Calculated properties

Compound & Symmetry & System & Theory & Remark & Defect formation energy [eV] \\
\hline
Al$_5$AgS$_8$ & F$\bar{4}$3m, #216 & neutral Al vacancy (6-fold site), vs. pure elements, 28 atoms/cell & GGA-PBE & - & 5.0 \\
SeS & C2, #5 & neutral Se-on-S antisite defect (site 2 of 2), 24-atom host supercell, S-rich regime & PET-MAD-S 1.6 (machine-learned potential) & doubtful: it relaxed to a cell whose proportions differ from the given one's by over 8% & -0.1 \\